First-principles data

r²SCAN+rVV10 gives α-Al(111) on monoclinic Al2Ge2O7(100) a shortest interatomic distance across the interface of 1.73 Å and an interfacial dipole of -1.58 eV.
r²SCAN+rVV10 gives hexagonal Ti2InN(0001) on orthorhombic SrCaSn(100) (remark: this method failed a lab check: work of separation) a W_sep of 1.06 J m⁻².